{"compound": "otherwise bare InP(110)", "system": "reaction CH3* → CH2* + H* (decomposition of an adsorbed fragment; the group's H moves to a surface P atom that is three or more bonds from its site, and its C atom bonds to a surface In atom that is two bonds from its site) at two bonded surface atoms (In-CH3 and P-H), surface supercell of 1.47 nm²", "method": "r2SCAN+rVV10", "R(H-P) in the transition-state geometry, new bond [Å]": 1.62, "R(C-In) in the transition-state geometry, new bond [Å]": 2.68, "TS bond length of the C–H bond that is cleaved [Å]": 1.68, "lower limit of the transition-state imaginary frequency [cm-1]": 1012}